Simulation summary

## reaction Ta(NH2)* → Ta* + NH2* on N-terminated ε-TaN(10-11)
rev-vdW-DF2 results
Ta-N distance in the transition state (breaking bond): 3.24 Å
magnitude of the transition state's imaginary frequency (rigid slab): 146 cm-1
net Bader charge on the adsorbate in the transition state: 0.35 e
zero-point correction to the forward barrier: -0.03 eV